formula & space group & case & functional & calculated lowest direct bandgap [eV] \\
\hline
alpha-GeTe & #160 & at p = 1.5 GPa & PBE0 & 1.505 \\